First-principles data

formula, symmetry, system, functional, work function [eV], measured
CrRu3, P63/mmc, (10-10) facet, DFT (r2SCAN), 4.56, -
Ti3Cr3Ge2Si, P-62m, (10-11) surface, DFT (r2SCAN), 3.64, -
Ru2B3, P63/mmc, (11-28) surface, DFT (r2SCAN), 4.54, -
CoS, P4/nmm, (001) facet, r2SCAN+rVV10, 4.76, "CoS (P63/mmc): work function = 4.21 eV (powder, UPS)"
Mg2Ni2H, Cmce, "(221) facet, ISPIN = 1", DFT (r2SCAN), 3.99, -
MnCoAl, P42/mnm, (310) surface, DFT (r2SCAN), 4.11, -
Hf2Mn3Al, R-3m, (11-23) facet, DFT (r2SCAN), 4.00, -
MoNi, P4/nmm, "(103) surface, no spin", DFT (r2SCAN), 4.61, -
MnGa, Pmma, (211) facet, DFT (r2SCAN), 4.47, -
Fe6SiB, P21/m, (120) facet, DFT (r2SCAN), 4.54, -
MnP-type FeAs, -, (011) facet, DFT (r2SCAN), 4.91, -
ZnSn2Sb2, Imma, (013) facet, r2SCAN+rVV10, 4.63, -